{"formula": "HfNbRh6", "sg": "P-6m2, no. 187", "case": "substitutional gold impurity at the rhodium site (site 2 of 2), 1/18 substitution", "xc": "HISS", "density of states within about 0.4 eV of the Fermi level [states/eV per atom]": 0.561}
{"formula": "AgBaSSe2Y", "sg": "Cmcm, no. 63", "xc": "r2SCAN", "formation energy [eV/atom]": -1.87}
{"formula": "Br4InOTa", "sg": "C2, no. 5", "case": "2D form, 2 monolayers", "xc": "rVV10", "mean distance to the nearest neighbour [Å]": 2.509, "height between the outermost atoms [Å]": 9.960, "mean spacing of the layers [Å]": 6.273}
{"formula": "Ni5Sc4Zr (110) surface", "sg": "P4/mmm, no. 123", "case": "8.8 Å thin film", "xc": "PBEsol", "density of states within about 0.2 eV of the Fermi level [states/eV per atom]": 0.745}
{"formula": "N2Sc3", "sg": "P-3m1, no. 164", "case": "neutral hydrogen interstitial, simulation box of 35 atoms", "xc": "r2SCAN", "density of states within about 0.4 eV of the Fermi level [states/eV per atom]": 0.411}
{"formula": "sodium chromate(VI) (Na2CrO4)", "sg": "I-42m, no. 121", "case": "(100) facet, 13.8 Å thin film", "xc": "WC", "ionization energy [eV]": 6.43}
{"formula": "As2K3Na2Rb (11-20) surface", "sg": "P3m1, no. 156", "case": "8.0 Å thin film", "xc": "HSE06", "surface energy [J/m2]": 0.31}
{"formula": "Cl4HNa5", "sg": "R-3m, no. 166", "xc": "HSEsol", "calculated smallest direct gap [eV]": 5.264}
{"formula": "Ba2PdSe", "sg": "R-3m, no. 166", "xc": "LDA", "remark": "doubtful", "mean electron effective mass [m_e]": 0.20}
{"formula": "MnAlSi", "sg": "I4mm", "xc": "PBEsol", "remark": "doubtful", "mean electron effective mass [m_e]": 0.99}
{"formula": "Ba2InO3Br", "sg": "P4/nmm", "xc": "r2SCAN", "volume [Å³/atom]": 20.2}
{"formula": "CdCsPbRb", "sg": "Ama2, no. 40", "xc": "HSE06", "calculated band gap [eV]": 0.46}